When PbSn3Se4 (space group Cmmm) is calculated with DFT-PBEsol, the ΔHf is -0.47 eV per atom.
We ran DFT (r2SCAN) on Na3TiCo2O6 (space group C2/m, No. 12) and found that its ΔHf is -2.05 eV per atom.
When Al2Sc3N5 (space group C2/m, No. 12) is calculated with mBEEF, the ΔHf is -1.71 eV per atom.
We ran DFT-PBEsol on Mg4NbBiN6 (space group Cm, No. 8) (remark: doubtful: two programs disagree under PBEsol) and found that its ΔHf is -0.58 eV per atom.
When Pt2SiGe3 (space group Pn-3m, No. 224) is calculated with SevenNet-l3i5 (machine-learned potential), the ΔHf is -0.35 eV per atom.
We ran optB88-vdW on BaMg3Se4 (space group P63/mmc, No. 194) and found that its ΔHf is -1.42 eV per atom.
When RuPtCuAl3 (space group Amm2) is calculated with hybrid DFT (HSE06), the ΔHf is -0.64 eV per atom.
When BaAgSn (space group Imm2) is calculated with PET-OMat-S (machine-learned potential), the ΔHf is -0.53 eV per atom.